DFT results

Crystal & System & Method & Result \\
\hline
cubic GaSb & P$_{i}$ center & HSE & minimum P–Ga interatomic distance in charge state +1 2.27 Å; minimum P–Ga interatomic distance in charge state 0 2.27 Å; minimum P–Ga interatomic distance in charge state -1 2.23 Å \\
CuAu-I Ga$_{0.5}$Al$_{0.5}$As & P$_{i}$ center, ordered alloy & HSE & minimum P–Ga interatomic distance in charge state +1 2.24 Å; minimum P–Ga interatomic distance in charge state -1 2.26 Å \\